Simulation summary

Q: What does DFT (PBEsol) give for adsorbed atomic P on the (111) surface of Cu [Fm-3m] (unreconstructed, with the A step (close-packed, with a square microfacet), on the vicinal (557) surface with terraces 12.4 Å wide, one P per 7.6 Å of step) (remark: the same calculation in r2SCAN+rVV10 missed its lab check)?
A: The energy gain on moving from the preferred terrace site to the preferred step site (positive if more stable at the step) is 0.96 eV, the step energy change Δβ per unit length (P moved from terrace to step) is -127 meV/Å, the dilute-limit Boltzmann estimate of log10(best step site occupancy/best terrace site occupancy) at 25 °C is 16.3, the dilute-limit Boltzmann estimate of log10(best step site occupancy/best terrace site occupancy) at 200 °C is 10.2 and the dilute-limit Boltzmann estimate of log10(best step site occupancy/best terrace site occupancy) at 400 °C is 7.2.